Computed values

CH3OH(ads) → CH2OH(ads) + H(ads) on Ir(111) with 1.9 nm⁻² of preadsorbed hexafluoroacetylacetonate, 1.61 nm² cell, hfac: hexafluoroacetylacetonate by optB88-vdW//rev-vdW-DF2 (remark: the same calculation in rev-vdW-DF2 missed its lab check on clean surfaces' barriers; any barrier to entering the layer is left out) => transition-state energy relative to the gas-phase reactant 0.03 eV
the reaction Rh(Me-amd)(CO)2* → Rh(CH3NC(CH3)NCH2)(CO)2* + H* on Rh(111) precovered with 11.4 Al per nm², 1.57 nm² cell, Me-amd: N,N'-dimethylacetamidinate by RPBE//rev-vdW-DF2 (remark: the layer has a lower arrangement that the search missed; the surface itself rearranges; the search may have missed a lower arrangement of the layer) => transition-state energy relative to the gas-phase reactant -0.84 eV
CH3CH(CH3)OH* dissociating to CH3CH(CH2)OH* + H* on Ru(0001) at 3.1 Me-amd/nm², 1.59 nm² cell, Me-amd: N,N'-dimethylacetamidinate by RPBE//rev-vdW-DF2 (remark: the barrier may be too high, as the path starts above the reactants' lowest state) => transition-state energy relative to the gas-phase reactant 2.82 eV
dissociation of adsorbed Al(CH3)2Cl into adsorbed Al(CH3)2 and adsorbed Cl on the Al-terminated (110) surface of Al3Ta precovered with 8.6 Cl per nm², 1.4 nm² surface supercell by rev-vdW-DF2 (remark: this method missed its lab check on clean surfaces' barriers; the layer has a lower arrangement that the search missed; the surface itself rearranges; the layer rearranges into a higher form than its reference, and a lower one may exist; may include a further rebuilding of the surface) => transition-state energy relative to the gas-phase reactant 1.61 eV
formation of Co(PF3)4* and H* from CoH(PF3)4* on the Co/Si-terminated CoSi(100) slab with N(CH3)2 preadsorbed at a surface density of 2.6 nm⁻², 1.56 nm² surface supercell by RPBE//rev-vdW-DF2 => transition-state energy relative to the gas-phase reactant 1.72 eV
HCOOH* → HCO* + OH* on PF3/Mo(110) (PF3 precoverage = 3.6 nm⁻²), 1.12 nm² surface supercell by r2SCAN+rVV10//rev-vdW-DF2 (remark: the same calculation in rev-vdW-DF2 missed its lab check on clean surfaces' barriers; any barrier to entering the layer is left out) => transition-state energy relative to the gas-phase reactant -1.74 eV
reaction TiCl4* → TiCl3* + Cl* on Al-terminated γ-TiAl(110) precovered with 3.7 CH3CH(CH2)CH3 per nm², 1.37 nm² surface supercell by optB88-vdW//rev-vdW-DF2 (remark: the same calculation in rev-vdW-DF2 missed its lab check on clean surfaces' barriers; the barrier may be too high, as the path starts above the reactants' lowest state; the surface itself rearranges; the layer rearranges into a higher form than its reference, and a lower one may exist; may include a further rebuilding of the surface; any barrier to entering the layer is left out) => transition-state energy relative to the gas-phase reactant -0.55 eV
reaction Cu(Me-amd)* → Cu* + Me-amd* on Al-terminated θ-CuAl2(001) precovered with 6.8 CH3 per nm², 1.46 nm² cell, Me-amd: N,N'-dimethylacetamidinate by rev-vdW-DF2 (remark: this method missed its lab check on clean surfaces' barriers; the saddle has no imaginary mode on a rigid slab; the surface itself rearranges; the layer rearranges into a higher form than its reference, and a lower one may exist) => transition-state energy relative to the gas-phase reactant -3.29 eV